Within transition-state theory on rev-vdW-DF2//r²SCAN+rVV10, the reaction O-H* + Ru(tmm)(CO)3 → O-Ru(CO)3(tmm·H)* (Ru(tmm)(CO)3 = tricarbonyl(trimethylenemethane)ruthenium) at a full inhibitor layer of (dimethylamino)trimethylsilane (bound by SiMe3(NMe2) + H* → SiC3H9* + C2H7N; 0.7 per nm²) on SiOCH, modeled as methylated amorphous SiO2 with 2.8 Si-CH3 and 1.4 OH per nm² (1.45 nm² periodic slab, gas held at 10 Pa) (remark: not checked against measurements; one patch of a glass that a learned potential made; the slab may have a lower form; with estimated vibrations) is found to have a base-10 logarithm of the unimolecular rate constant from the adsorbed state in s⁻¹ at 250 °C of -4.5.

Within r²SCAN, an O atom (bonded to 2 Ga and 1 Zn; 2.58 Å from the defect) at an O vacancy holding two H (charge 0; as two H on metals; the missing O was bonded to 2 In, 1 Ga and 1 Zn; nearest metals In at 1.6 Å, Ga at 1.8 Å, Zn at 2.7 Å, In at 3.3 Å and Ga at 3.8 Å) in amorphous In-Ga-Zn oxide (In:Ga:Zn = 1:3:2) (remark: such values missed their lab check; a learned potential made the glass; the structure isn't a minimum in HSE06; includes a lasting rearrangement of the glass) is found to have an oxygen-17 quadrupolar coupling C_Q of 4.88 MHz and an asymmetry parameter of the nuclear quadrupole interaction of 0.40.

the hcp Ru(0001) / Ir2Si-terminated MnP-type IrSi(101) junction (listed from the bottom up, matched at 12:3 surface cells, strained by up to 2.1%, close-packed rows parallel) was studied in PBEsol + Landauer transport (remark: the same calculation in r2SCAN missed its lab check on sharp joins of pure metals; an idealized interface; may not be converged), where its specific resistance equals 5.14 fΩ m², its electron reflection coefficient R (mean), bottom Ru side incidence equals 92.1 %, its average electron reflection probability on incidence from the upper IrSi equals 41.6 % and its area-normalised Landauer conductance, G/A equals 0.1299 ×10¹⁵ S/m².

Within r²SCAN + one-dimensional multiphonon theory with HSE06 coupling, the point defect Co_i in m-HfO2 (total spin moment of 1 μB in the +2 charge state and 2 μB in the +1 charge state) (remark: a lower electronic state was found; the host also self-traps holes; such values missed their lab check badly, and real capture can be far faster) is found to have a hole capture cross section by direct multiphonon emission at 300 K for the defect in charge state +1 of 5.5e-21 cm².

An In atom (with a share of the trapped electrons; neighbours O at 2.11, 2.14, 2.14 and 2.60 Å; nearest metal In at 2.75 Å; 3.91 Å from the defect) at an O vacancy holding one H (charge -1; as H on metal; the missing O was bonded to 4 Ga; nearest metals Ga at 1.7 Å, Ga at 2.0 Å, Ga at 2.2 Å, Ga at 2.2 Å and Ga at 3.3 Å) in amorphous In-Ga-O with In:Ga = 1:2 was studied in LAK ΔSCF on r²SCAN geometries (remark: not checked against measurements; a learned potential made the glass; it may ionize in a larger cell; metals trap two of the electrons, and in HSE06 such forms are almost never as stable as charge +1; without the cell's charged background, about 0.2 eV higher per unit of positive charge), where its ΔBE(In 3d) relative to the In mean in the defect-free film equals -0.98 eV.

Within ωB97M-V//ωB97X-D3(BJ), gaseous ReO2⁻ (anion of: rhenium dioxide) is found to have a 2S+1 (ground state) of 3.

Within a collision-limit estimate on r²SCAN-D4//PBE0-D3(BJ), the gas-phase reaction La(NEt2)3 → La(NEt2)2 + NEt2 (remark: not checked against measurements) is found to have an upper-bound log10 k(p→∞) at 200 °C, with k in s⁻¹ of -14.0, an upper-bound log10 k(p→∞) at 300 °C, with k in s⁻¹ of -8.0 and an upper-bound log10 k(p→∞) at 400 °C, with k in s⁻¹ of -3.8.

Within PBEsol + transition-state theory with r²SCAN vibrations, Al2Ca in Fd-3m, #227 (0.2 at% Ca above stoichiometry) (remark: the same calculation in r2SCAN missed its lab check on diffusion in compounds; a lower path may exist) is found to have a diffusion activation energy Q of Ca for net transport, not tracer diffusion, at 300 °C of 1.51 eV, a log10 of the mass-transport (non-tracer) diffusion coefficient of Ca in cm²/s at 100 °C of -25.3, a log10 of the mass-transport (non-tracer) diffusion coefficient of Ca in cm²/s at 300 °C of -18.2 and a log10 of the mass-transport (non-tracer) diffusion coefficient of Ca in cm²/s at 400 °C of -16.3.

the reaction W(CO)5(g) + e⁻ → W(CO)4(g) + CO⁺(g) + 2e⁻ was studied in ωB97M-V//ωB97X-D3(BJ) (remark: not checked against measurements), where its reaction threshold energy from thermochemistry at 0 K equals 16.04 eV.

Within r²SCAN, an O atom (bonded to 2 Ga; to 1 In and 2 Ga without the defect; 1.80 Å from the defect) at interstitial H (charge -1; as a hydroxyl; nearest metals Ga at 2.5 Å, In at 2.7 Å, Ga at 2.8 Å, In at 3.1 Å and Ga at 3.3 Å) in amorphous In-Ga-O with In:Ga = 1:1 (remark: not checked against measurements; a learned potential made the glass; it may ionize in a larger cell; metals trap two of the electrons, and in HSE06 such forms are almost never as stable as charge +1; includes a lasting rearrangement of the glass; without the cell's charged background, about 0.2 eV higher per unit of positive charge; with the core hole its sign may differ) is found to have an O 1s BE shift (initial state only) vs. mean O BE of the defect-free film of -0.26 eV and an initial-state O 1s core-level binding energy shift relative to the same atom in the defect-free structure of 0.10 eV.

Within optB88-vdW//rev-vdW-DF2, the reaction RuI* → Ru* + I* on Ru/Si-terminated CsCl-type RuSi(110) (remark: the same calculation in rev-vdW-DF2 missed its lab check) is found to have a transition-state energy relative to the adsorbed reactant of 0.51 eV.

Within ωB97X-D3(BJ), the transition-state structure for vapor-phase formation of Si(CH3)3(NH2) and SiCl(NH2)3 from SiCl(CH3)3 and Si(NH2)4 (singlet path, step 1 of 2; second reactant: a molecular model of an amino group; surface modeled: silicon nitride) is found to have a distance between the Si and Cl atoms that become bonded in the reaction of 3.19 Å and a Si-Cl MBO (bond formed on reaction) of 0.09.

polar orthorhombic (Pca21) ZrO2 with Mg on 3.12% of the cation sites and compensating vacancies on 1.56% of the O sites ((001) film at -1% biaxial strain, one quasi-random Zr31MgO63 cell, uniform polarization reversal with the polar and spacer layers swapping roles) was studied in HSE06 on r²SCAN+rVV10 geometries (remark: not checked against measurements), where its polarization switching barrier equals 41.1 meV per formula unit.

pseudomorphic Ru on Nb(100) was studied in r²SCAN+rVV10, where its ε_xx = ε_yy relative to bcc (100) at equal atomic volume (positive = tension) equals 10.1 %.

the gas-phase dissociation Si(iPr)Cl3⁺ → Si(iPr)Cl2 + Cl⁺ was studied in ωB97M-V//ωB97X-D3(BJ) (remark: not checked against measurements), where its energy of dissociation at 0 K equals 8.15 eV.

Within r²SCAN, the (111) intrinsic stacking fault in a random fcc Cu0.917Ni0.083 alloy (without solute segregation) (remark: rough) is found to have a normal expansion of the fault of 0.02 Å.

Within a collision-limit estimate on r²SCAN-D4//PBE0-D3(BJ), the gas-phase reaction La(OEt)3 → La(OEt)2 + OEt (remark: not checked against measurements) is found to have an upper-bound log10 k(p→∞) at 200 °C, with k in s⁻¹ of -27.9, an upper-bound log10 k(p→∞) at 300 °C, with k in s⁻¹ of -19.7 and an upper-bound log10 k(p→∞) at 400 °C, with k in s⁻¹ of -13.9.

the O2 interstitial in amorphous In-Zn oxide with a cation ratio of In:Zn = 2:1 (at a site beside a void where it rests at charge 0 as a triplet O2 molecule, with O bonded to Zn at 2.18 Å, In at 2.62 Å, and O bonded to In at 2.59 Å, Fermi level at the conduction band minimum, against O2 gas) was studied in HISS (remark: a learned potential made the glass; not checked against measurements, and a related check on crystals missed; without dispersion; one site in one model), where its energy of formation for charge state 0 equals 2.07 eV and its energy of formation for charge state -2 equals 0.07 eV.

tetragonal (P42/nmc) HfO2:Dy with Dy at a cation-site fraction of 6.25% and compensating V_O at an O-site fraction of 1.56% (fully relaxed, single Hf30Dy2O63 SQS) was studied in HSE (remark: the same calculation in r2SCAN+rVV10 missed its lab check; the tetragonal cell is distorted, and is tetragonal only on average; linear only in small fields), where its mean static relative permittivity at constant strain equals 38.3, its lowest eigenvalue of the clamped static dielectric tensor equals 20.7, its intermediate principal component of the static permittivity tensor (clamped) equals 39.5 and its highest principal static relative permittivity at constant strain equals 54.8.

Within HSE, P on Dy's site in Dy2O3 in Ia-3 (on the 8a site with 6 O neighbours at a mean 2.28 Å, with the pure elements as reservoirs) (remark: the guest's 4f shell is frozen; not checked against measurements) is found to have a midgap formation energy of 5.36 eV, an equilibrium charge state for a mid-gap Fermi level of 2 e, an E_f(q = +2, E_F = E_VBM) of -0.12 eV and an E_f(q = 0, E_F = E_VBM) of 6.56 eV.

a pair of neutral C and Cs atoms in vacuum (CM-frame energies, classical scattering off the repulsive wall of the lowest electronic state found) was studied in scalar-relativistic r²SCAN (remark: not checked against measurements), where its momentum-transfer cross section at 100 eV equals 3.15 Å², its momentum-transfer cross section at 300 eV equals 1.75 Å², its momentum-transfer cross section at 1000 eV equals 0.812 Å² and its momentum-transfer cross section at 3000 eV equals 0.351 Å².

Within GGA-PBEsol, the band of the umbrella of GeH3 bonded to Si (2 modes per cell) at the reacting site after the step Ge2H6(g) → GeH3* + GeH3* (at the two atoms of one dimer (bare Si and bare Si)) on Si(001)-2×1 with all other surface sites capped by H (in-plane cell area of 2.4 nm²) (remark: the product may have lower forms) is found to have a mean harmonic wavenumber weighted by IR intensity of 734 cm^-1.

Within r²SCAN ΔSCF, an O atom (of a hydroxyl; neighbours Zn at 2.02 Å (which has 5 O), Zn at 2.19 Å (4 O), In at 2.21 Å (5 O); H at 0.978 Å; 0.98 Å from the defect) at interstitial H (charge +1; as a hydroxyl; nearest metals Zn at 2.3 Å, Ga at 2.5 Å, In at 2.7 Å, Zn at 2.8 Å and Ga at 3.0 Å) in non-crystalline In–Ga–Zn oxide with [In]:[Ga]:[Zn] = 1:2:1 (remark: a learned potential made the glass; includes a lasting rearrangement of the glass; without the cell's charged background, about 0.2 eV higher per unit of positive charge) is found to have a ΔBE(O 1s) relative to the O mean in the defect-free film of 1.09 eV.

Within r²SCAN ΔSCF on r²SCAN+rVV10 geometries, a surface Al atom (bonded to 4 O, and to Br of the adsorbate; 1.4 Å below the adsorbate-free surface's top heavy atom) beside reacted SiBr4 (split into Br3HOSi (with OH from the slab, with no bond to the surface) and Br (on Al)) on amorphous Al2O3 with a surface OH density of 7.2 nm⁻² (θ = 0.90 nm⁻²) (remark: its lab check passed, but had no case like this; one small patch, and a learned potential made the glass; the surface is metastable, as it has a lower form; other products may be lower) is found to have an Al 2p3/2 core-level shift with respect to the substrate line of 0.53 eV, an initial-state contribution to the Al 2p3/2 core-level shift relative to the substrate peak of 0.52 eV and a final-state component of the Al 2p3/2 CLS (referenced to the substrate line) of 0.01 eV.